DFT results

The reaction O-H* + O-Pd(hfac)* → (O)2Pd* + Hhfac (later ligand exchange; following O-H* + Pd(hfac)2 → O-Pd(hfac)* + Hhfac; the grafted Pd is bonded to one O and one OH of the surface) on OH-functionalized amorphous SiO2 (4.1 groups/nm²) (cell area 1.45 nm²) was studied in HSE06-D3(BJ)//r2SCAN+rVV10 (remark: one patch of a glass that a learned potential made), where its calculated gap of the thin slab with its surface states (before the step) equals 3.99 eV, its highest occupied level of the slab (before the step, relative to vacuum) equals -7.55 eV, its lowest unoccupied level of the slab (before the step, relative to vacuum) equals -3.56 eV and its calculated gap of the thin slab with its surface states (at the transition state) equals 3.31 eV.